DFT results

At the AM05 level, the (111) L12 Ni3Pd surface (film thickness 6.3 Å) shows a magnetic moment of 0.64 μB per atom.
At the SCAN level, O6RuSr2Ti [I4/m, No. 87] shows a magnetic moment of 0.20 μB per atom.
At the DFT (PBEsol) level, Hf3Ti3Cr2N8 [Immm] (remark: doubtful: a reported test of magnetic order or of stability may not show what is said of it) shows a magnetic moment of 0.30 μB per atom.
At the DFT (PBEsol) level, the (001) surface of CrNb2CN2 [Immm] (9.2 Å film) shows a magnetic moment of 0.41 μB per atom.
At the DFT (r2SCAN) level, MnP [Pnma, No. 62] shows a magnetic moment of 0.77 μB per atom. Measurements on it find a saturation moment per atom of 0.6 μB (low-temperature saturation value).
According to DFT (PBEsol), the (110) CrN2Ti surface [P4/mmm, No. 123] (film thickness 6.2 Å) has a magnetic moment of 0.70 μB per atom.
According to DFT (r2SCAN), the (110) Al2CoMn surface [P4/mmm, No. 123] (film thickness 4.0 Å) has a magnetic moment of 1.18 μB per atom.
At the DFT (PBE) level, the (110) L10 GaMn surface (film thickness 15.3 Å) shows a magnetic moment of 1.36 μB per atom.
According to DFT (r2SCAN), ClCrO [Pmmn, No. 59] has a magnetic moment of 1.00 μB per atom.
At the DFT (PBEsol) level, the (110) CoNiPd surface [I4mm, No. 107] (film thickness 9.2 Å) shows a magnetic moment of 0.97 μB per atom.
At the DFT (PBE) level, a (10-10) film of Cd2MgO6Zn3 (film thickness ca. 10 Å, Miller–Bravais indices {11-20} in the hexagonal parent, Cu substitution at the outermost Cd positions) shows a magnetic moment of 0.08 μB per atom.
At the DFT (PBEsol) level, the (110) AuCoCuPt surface [Pmm2, No. 25] (film thickness 6.7 Å) shows a magnetic moment of 0.58 μB per atom.
According to LDA (VWN), AgCo3 [Pmmn, No. 59] has a magnetic moment of 1.24 μB per atom.
At the WC level, Co3Fe4Ni3Pd2 [P321, No. 150] shows a magnetic moment of 1.55 μB per atom.
According to WC, CoRh [P6_3/mmc, No. 194] has a magnetic moment of 1.11 μB per atom.
At the r²SCAN+rVV10 level, the (100) tetragonal AsFe2 surface [P4/nmm, No. 129] (film thickness 9.2 Å) shows a magnetic moment of 1.79 μB per atom.
According to DFT (r2SCAN), the (010) O4TiV surface [Cmmm, No. 65] (film thickness 13.1 Å) has a magnetic moment of 0.17 μB per atom.
According to DFT (LDA), the (110) surface of Co2Cu2Al [Imm2] (4.1 Å film) has a magnetic moment of 0.55 μB per atom.
According to DFT (r2SCAN), a (100) film of AlMnY (film thickness ~10 Å, plane indexed on the ordered lattice, Ga replacing the outermost Al atoms) has a magnetic moment of 1.21 μB per atom.
At the DFT (LDA) level, a sheet of CdCl2-type NiI2 [R-3m] (1 layer) (remark: not the ground state) shows a magnetic moment of 0.67 μB per atom.
According to HSEsol, Br2H4MnO2 [C2/m, No. 12] (remark: not the ground state) has a magnetic moment of 0.56 μB per atom.
At the DFT (PBEsol) level, the (101) BFe2 surface [I4/mcm, No. 140] (film thickness 6.4 Å) shows a magnetic moment of 1.33 μB per atom.
According to DFT (LDA), a sheet of Br2Ni [R-3m, No. 166] (2-layer) has a magnetic moment of 0.67 μB per atom.
At the DFT (PBEsol) level, TiNbCo2 [P4/mmm] shows a magnetic moment of 0.60 μB per atom.
At the DFT (LDA) level, a sheet of MoSe3Y [P3m1, No. 156] (1 monolayer) shows a magnetic moment of 0.20 μB per atom.
At the optB88-vdW level, a (110) film of CuZnO2 (about 8 Å thick ({110} on the underlying tetragonal axes), with Mg for the outermost Cu) (remark: doubtful: the run may have ended in a false, metastable or unconverged electronic or spin state) shows a magnetic moment of 0.00 μB per atom.
At the rVV10+U level, a (111) film of GdPt3 (film thickness ~9 Å) shows a magnetic moment of 1.78 μB per atom.
At the DFT (PBEsol) level, the (110) CoMoSi surface [F-43m, No. 216] (film thickness 9.7 Å) shows a magnetic moment of 0.00 μB per atom.
At the PW91 level, the (100) surface of beta-MnO2 [P42/mnm] (6.7 Å film) (remark: not the ground state) shows a magnetic moment of 1.00 μB per atom.
At the LAK level, alpha-Fe shows a magnetic moment of 2.65 μB per atom. When it is measured, the saturation moment per atom is 2.2 μB (bcc, 0 K).
At the DFT (LDA) level, a sheet of ScFeCl6 [R3] (2 layers) shows a magnetic moment of 0.62 μB per atom.
According to DFT (PBEsol), the (110) CuNi surface [Pm-3m, No. 221] (film thickness 9.8 Å) has a magnetic moment of 0.13 μB per atom.